[PBEsol] ordered Si0.5Sn0.5 (space group Pmm2): volume = 27 Å³/atom
[r2SCAN] scheelite-type YVO4, (001) facet, 8.3 Å film: mean distance to the nearest neighbour = 1.816 Å, distance between the film's outermost nuclei = 7.382 Å, shortest distance between two atoms = 1.698 Å
[LDA] LaSbTe (space group P4/nmm), (100) surface, 10.9 Å film (remark: doubtful: it includes the strain energy of another functional's geometry): surface energy = 1.0 J/m2
[PBE+D3] β-Si3N4, Bi_Si center, 1 in 12 (remark: doubtful): net spin moment of the cell = 0.500 μB, largest spin moment on one atom = 0.091 μB
[rSCAN] wurtzite InN (space group P63mc), (10-10) surface, 15.5 Å film: electron affinity = 5.1 eV [lab value: InN (P63mc): electron affinity 5.8 eV]
[PBE+D3(BJ)] Sb4SeTe5 (space group Cm), (010) surface, 8.5 Å film (remark: doubtful: it includes the strain energy of another functional's geometry): surface energy = 0.6 J/m2
[PBE] InAl2N3 (space group Cmc21), Hg_In center, 1 in 6: lattice constant a = 9.875 Å, lattice constant b = 5.676 Å, lattice constant c = 5.241 Å, mean distance from the doped site to its 4 nearest neighbours = 2.323 Å, change in volume per atom = 0.677 %
[optB88-vdW] Hf2ZrC3 (space group Immm), (001) surface, 19.8 Å film: density of states within about 0.2 eV of the Fermi level = 0.275 states/eV per atom
[PBE0@PBE] vacancy-ordered double perovskite Rb2SnBr6 (space group Fm-3m), (111) surface, 18.4 Å film: calculated smallest direct gap = 3.223 eV
[r2SCAN] T′-phase La2CuO4, (100) facet, 5.9 Å film: work function = 4.4 eV
[revPBE] W2S3Se, neutral Se-on-S antisite (site 2 of 3) in a sheet, 36-atom cell (remark: doubtful): ionization potential = 5.1 eV
[MACE-MPA-0 (machine-learned potential)] MgLuLi2 (space group Fm-3m), (110) facet, 12.5 Å film: surface energy = 0.7 J/m2
[Stillinger-Weber (force field)] Cd3Zn3Se3TeS2 (space group Cm): bulk modulus = 66 GPa
[PBEsol] SnHf2TiO8 (space group P3m1): volume = 28 Å³/atom
[r²SCAN+rVV10] ordered Hf0.75Zr0.25O2 (space group P-4m2), Zr_Hf⁰ center (site 2 of 2), 48-atom cell, from the pure elements: formation energy = 0.1 eV
[PET-OMat-S (machine-learned potential)] La6GaAs (space group P4/mmm): volume = 29 Å³/atom